Task: estimate the r²SCAN result for the (210) surface of MnCoP (Pnma) (ending in P over Mn).
Answer: workfunction 4.52 eV

Q: What does r²SCAN give for a neutral vacant Ni site (VNi) in L12 FeNi3 (Pm-3m) (at the Ni-rich extreme)?
A: The energy of formation is 1.75 eV.

Task: estimate the r2SCAN with HSE06 band edges result for a Cl-on-S substitution (ClS) in Ag3AsS4 (Pmn21) (4b position, fractional coordinates 0.23, 0.66, 0.58).
Answer: zero-phonon transition energy for hole capture by the q = 0 defect 0.81 eV, relaxation energy for hole capture in charge state 0 0.42 eV, average vibrational quantum for hole capture by a center of charge 0 13 meV, S (Huang–Rhys, lower bound) for h⁺ capture at q = 0 31.7, classical activation barrier to radiationless hole capture at a centre of charge 0 0.09 eV and peak emission energy E_em for hole capture at charge 0 (if radiative) 0.40 eV

Q: What does r2SCAN with HSE06 band edges give for a C-on-As substitution (CAs) in Ca4AsPO (I4mm)?
A: The zero-phonon line for electron capture in charge state 0 is 1.11 eV, the reorganisation energy λ for electron capture by a centre of charge 0 is 0.44 eV, the average vibrational quantum for electron capture by a centre of charge 0 is 32 meV, the S (Huang–Rhys, lower bound) for e⁻ capture at q = 0 is 13.6, the classical electron capture barrier ΔE_b (initial charge 0) is 0.26 eV and the luminescence peak if a centre of charge 0 captures an electron radiatively is 0.67 eV.

Q: What does r2SCAN+rVV10 give for a self-trapped electron in HgGa4Sb4Te (R3m) (remark: no self-trapped carrier was found)?
A: The polaron stabilization energy is 0.00 eV.

Q: What does HSE06 give for the (10-11) surface of NaNdSe2 (R-3m) (ending in half a plane of Na over Se, from the bulk band edges) (remark: 4f levels left out)?
A: The ionisation energy is 5.50 eV.

Task: estimate the r²SCAN result for the (001) surface of KCuZrSe3 (Cmcm) (terminated by a half layer of KCuSe, with Se beneath).
Answer: surface energy 0.44 J/m²

Q: What does r²SCAN give for a dilute Cu solute in L12 Fe3Ga (Pm-3m) (remark: it replaces Fe; with a chemical potential of -0.14 eV for the replaced atom)?
A: The solution energy referenced to the solute's elemental chemical potential is 0.28 eV.

Q: What does r2SCAN with HSE06 band edges give for brannerite-type MgV2O6 (C2/m)?
A: The p-type limit of E_F − E_V is 1.86 eV and the n-type doping limit below the CBM is 0.66 eV.

Task: estimate the r2SCAN with HSE06 band edges result for a vacant S site (VS) in Bi2O2S (I4/mmm) (Δμ at the growth limit of lowest defect ΔH_f) (remark: further charges may be stable; By its imaginary polar vibration the perfect crystal would distort at 0 K, and these numbers are for the undistorted form).
Answer: formation energy at the VBM for charge state +2 -2.05 eV, formation energy at the VBM for charge state +1 -0.50 eV and formation energy at the VBM for charge state 0 1.06 eV

Q: What does r²SCAN give for the (100) surface of RhIn3 (P42/mnm) (terminated by a half layer of In, with RhIn2 beneath)?
A: The half the trace of the surface stress tensor (tensile positive) is 1.4 N/m.

Task: estimate the r²SCAN result for the (10-12) surface of MgBe2N2 (P-3m1) (terminated by a half layer of Mg, with Be beneath, from the bulk band edges).
Answer: electron affinity (EA) -1.19 eV